DFT results

crystal; space group; system; theory; remark; result
Ag₃PO₄; P-43m; -; AM05; -; density of electronic states g(E) within roughly 0.2 eV on either side of the Fermi level 0.084 states/eV per atom
Sc₃Zn₄; I4/mmm; -; BLYP; -; density of electronic states g(E) within roughly 0.2 eV on either side of the Fermi level 0.896 states/eV per atom
NiAu; Pm-3m; fixed PdAu cell; r2SCAN+SOC; -; "density of electronic states g(E) within roughly 0.2 eV on either side of the Fermi level 1.233 states/eV per atom; largest on-site spin moment 0.737 Bohr magnetons; largest absolute orbital contribution to an atom's magnetic moment 0.106 Bohr magnetons"
V2Ru; P-3m1; -; DFT-PBEsol; -; "density of electronic states g(E) within roughly 0.2 eV on either side of the Fermi level 0.582 states/eV per atom; isotropic shear modulus μ (Hill approximation) 115.5 GPa; aggregate Young's modulus Y (VRH) 301.6 GPa; second-order elastic constant C11 400.7 GPa; second-order elastic constant C12 176.6 GPa; second-order elastic constant C13 195.2 GPa"
TiSe₂; R3m; -; r2SCAN+D3(BJ); -; "density of electronic states g(E) within roughly 0.2 eV on either side of the Fermi level 0.505 states/eV per atom; average band velocity magnitude at EF 1.378 10⁵ m/s"
Co₃Rh₅; P4/mmm; fixed Co₃Pd₅ cell; DFT-r2SCAN; -; "density of electronic states g(E) within roughly 0.2 eV on either side of the Fermi level 0.978 states/eV per atom; electron spin polarization in an energy window around EF -44.38 %; largest on-site spin moment 2.267 Bohr magnetons"
V₃WCN₂; Imm2; fixed Nb₃WCN₂ cell; DFT-r2SCAN; -; density of electronic states g(E) within roughly 0.2 eV on either side of the Fermi level 0.740 states/eV per atom
LaIr₂Zn₂; I4/mmm; [100]–[001] shear strain: +1.8%; PBEsol+SOC; -; density of electronic states g(E) within roughly 0.2 eV on either side of the Fermi level 0.499 states/eV per atom
Ru₂NiAl₂; I4mm; under uniaxial strain of +2.4% in the [001] direction; DFT-r2SCAN; -; "density of electronic states g(E) within roughly 0.2 eV on either side of the Fermi level 1.002 states/eV per atom; ΔE vs. the undeformed cell 3.966 meV per atom; uniaxial stress σ (positive in tension) 4.000 GPa"
Co₂PtNi₃; P3m1; -3.6% isotropic strain within the (0001) plane; DFT-r2SCAN; -; "density of electronic states g(E) within roughly 0.2 eV on either side of the Fermi level 0.982 states/eV per atom; electron spin polarization in an energy window around EF -73.89 %; largest on-site spin moment 2.041 Bohr magnetons"
C40 TiSi₂; P6₂22; at 1.5 gigapascals; DFT-PBEsol; -; density of electronic states g(E) within roughly 0.2 eV on either side of the Fermi level 0.395 states/eV per atom
Ti₄NbCo₅; P4/mmm; at 16 gigapascals; DFT-r2SCAN; doubtful; "density of electronic states g(E) within roughly 0.2 eV on either side of the Fermi level 0.704 states/eV per atom; largest on-site spin moment 1.126 Bohr magnetons"
CdRuNi2C; P4/mmm; +1.5% uniaxial strain along [100]; r2SCAN+rVV10; -; "density of electronic states g(E) within roughly 0.2 eV on either side of the Fermi level 0.374 states/eV per atom; ΔE vs. the undeformed cell 2.058 meV per atom; uniaxial stress σ (positive in tension) 3.593 GPa"
AuAgBr5; C2/m; +1.6% biaxial strain in the (100) plane; vdW-DF-cx; -; density of electronic states g(E) within roughly 0.2 eV on either side of the Fermi level 0.544 states/eV per atom
ordered ZrTa₁.₅Nb₀.₅N; P4mm; -0.8% isotropic strain within the (001) plane; r2SCAN+SOC; -; "density of electronic states g(E) within roughly 0.2 eV on either side of the Fermi level 0.611 states/eV per atom; ΔE vs. the undeformed cell 1.876 meV per atom; mean in-plane stress σ∥ (positive = tensile) -2.558 GPa"
Ru₆PtNi₂; P-3m1; -; r2SCAN+SOC; -; density of electronic states g(E) within roughly 0.2 eV on either side of the Fermi level 1.234 states/eV per atom
Ti₂Ga; Cmcm; -; MGGAC; -; density of electronic states g(E) within roughly 0.2 eV on either side of the Fermi level 0.768 states/eV per atom
Rh₈Ga; I4/mmm; fixed Mn₈Ga cell; DFT-r2SCAN; doubtful; density of electronic states g(E) within roughly 0.2 eV on either side of the Fermi level 1.064 states/eV per atom
V₂Se; P4/nmm; under uniaxial strain of +2.4% in the [001] direction; r2SCAN+D3(BJ); -; "density of electronic states g(E) within roughly 0.2 eV on either side of the Fermi level 0.783 states/eV per atom; ΔE vs. the undeformed cell 2.196 meV per atom; uniaxial stress σ (positive in tension) 1.634 GPa"
CeAg3As2; P-3m1; on the lattice of CeAg3Sb2; DFT-PBEsol; -; "density of electronic states g(E) within roughly 0.2 eV on either side of the Fermi level 1.561 states/eV per atom; electron spin polarization in an energy window around EF 92.07 %; largest on-site spin moment 0.886 Bohr magnetons"
Sc2AgZn; Cmcm; -; LDA (VWN); -; density of electronic states g(E) within roughly 0.2 eV on either side of the Fermi level 0.926 states/eV per atom
AuIn2SnBi; P3m1; +1.5% biaxial strain in the (0001) plane; HSE12s; -; density of electronic states g(E) within roughly 0.2 eV on either side of the Fermi level 0.380 states/eV per atom
Hf₄Ru₃Zn; P4/mmm; fixed Hf₄Fe₃Zn cell; vdW-DF-cx; -; density of electronic states g(E) within roughly 0.2 eV on either side of the Fermi level 0.251 states/eV per atom
BSe; P63/mmc; -; r2SCAN+rVV10; -; "density of electronic states g(E) within roughly 0.2 eV on either side of the Fermi level 0.179 states/eV per atom; average band velocity magnitude at EF 11.36 10⁵ m/s; relative energy vs. the R-3m polymorph 1273 meV per atom"
HgSnSTe; I-4m2; -; SG4; -; density of electronic states g(E) within roughly 0.2 eV on either side of the Fermi level 0.300 states/eV per atom
ordered VSe₁.₅Te₀.₅; R3m; fixed Mo₂Se₃Te cell; optB88-vdW; -; "density of electronic states g(E) within roughly 0.2 eV on either side of the Fermi level 0.387 states/eV per atom; electron spin polarization in an energy window around EF -58.54 %; largest on-site spin moment 0.973 Bohr magnetons"
A15 V3Au; Pm-3n; +1% uniaxial strain along [001], other dimensions held; AM05; -; density of electronic states g(E) within roughly 0.2 eV on either side of the Fermi level 1.813 states/eV per atom
RuCoPtPd; Pmmm; fixed FeCoPtPd cell; PBEsol+SOC; -; "density of electronic states g(E) within roughly 0.2 eV on either side of the Fermi level 1.516 states/eV per atom; largest on-site spin moment 1.366 Bohr magnetons; largest absolute orbital contribution to an atom's magnetic moment 0.080 Bohr magnetons"
AlB2-type HfB₂; P6/mmm; +3% [1-100] uniaxial strain, lateral dimensions fixed; DFT-HSE06; -; density of electronic states g(E) within roughly 0.2 eV on either side of the Fermi level 0.085 states/eV per atom
Zn₂Gd; Fd-3m; under uniaxial strain of -1% in the [110] direction; DFT-PBEsol; -; "density of electronic states g(E) within roughly 0.2 eV on either side of the Fermi level 0.626 states/eV per atom; largest on-site spin moment 6.822 Bohr magnetons; ΔE vs. the undeformed cell 0.698 meV per atom; uniaxial stress σ (positive in tension) -1.127 GPa"
AgPd₅AlGa; I4mm; fixed MgPd₅AlGa cell; DFT-PBEsol; -; density of electronic states g(E) within roughly 0.2 eV on either side of the Fermi level 0.381 states/eV per atom
PtPd₃P; C2/m; +1% isotropic strain within the (001) plane; SCAN; -; density of electronic states g(E) within roughly 0.2 eV on either side of the Fermi level 0.422 states/eV per atom